Calculated properties

Q: What does r2SCAN+rVV10//PBE0-D3(BJ) give for the gas-phase reaction CH3C(CH2)NC(CH3)NCCH2 → CH3C(CH2)NCCH2 + CH2CNH (remark: the same calculation in ωB97M-V missed its lab check on main-group barriers)?
A: The one-step enthalpy of activation, 298 K is 217.3 kJ mol⁻¹.

Task: estimate the ωB97M-V//PBE0-D3(BJ) result for the gas-phase reaction Zr(NHMe)(OMe)3 → ZrH(OMe)3 + HN=CH2 (remark: not checked against measurements; the saddle lies below the separated products).
Answer: Δ‡H at 298 K (one step) 169.0 kJ mol⁻¹, activation Gibbs energy ΔG‡ at 298 K and 1 bar for a single step 176 kJ mol⁻¹, activation Gibbs energy ΔG‡ at 500 K and 1 bar for a single step 178 kJ mol⁻¹ and activation Gibbs energy ΔG‡ at 700 K and 1 bar for a single step 181 kJ mol⁻¹